Calculated properties

With EAM (force field), we obtain for Co1 Fe2 Pt1 [Pmmm] a shear modulus (Hill average) of 40.32 GPa, a Young's modulus (Hill average) of 112.1 GPa, a Poisson's ratio (Hill average) of 0.390, a longitudinal speed of sound in a polycrystal of 4.192 km/s, a transverse speed of sound in a polycrystal of 1.780 km/s and an elastic Debye temperature of 262.2 K.